Computed values

| formula | symmetry | case | method | result |
|---|---|---|---|---|
| monoclinic Zr$_2$HfGeO$_8$ | Cm | - | r2SCAN | cell volume per atom 13.8 Å^3/atom |
| SnO | - | two-dimensional structure, +4.8% uniaxial strain along a shortest lattice vector | r2SCAN | ionisation energy 5.62 eV |